* ZrTaB4 in P6/mmm: DFT (r2SCAN) mean atomic volume 10 A^3/atom
* Ta6MoCr in I4/mmm: DFT (r2SCAN) V_zz(Mo) -2.88 ×10²¹ V/m², asymmetry parameter of the electric field gradient at Mo 0.00, absolute value of eQV_zz/h at the molybdenum nucleus 1.53 MHz, highest Mo NQR frequency 0.460 MHz, V_zz(Cr) 1.09 ×10²¹ V/m², asymmetry parameter of the electric field gradient at Cr 0.00